monoclinic SnTiHf2S8 [#12] | MACE-MPA-0+D3(BJ) (machine-learned potential) | bulk modulus: 46 GPa
orthorhombic Ag2GeS2Te (010) [#44], 17.8 Å film | GGA-PBEsol (remark: doubtful: the gap is so narrow that the bands may be crossed or inverted) | theoretical minimum direct band gap: 0.112 eV
monoclinic Sc2Ge2Se5 (010) [#8], 10.9 Å film | r²SCAN+SOC (remark: doubtful: it includes the strain energy of another functional's geometry) | specific surface energy: 0.2 J m⁻²
hexagonal CoCsF3 (11-20) [#194], 9.3 Å film | r²SCAN+rVV10 | VBM depth below vacuum: 4.1 eV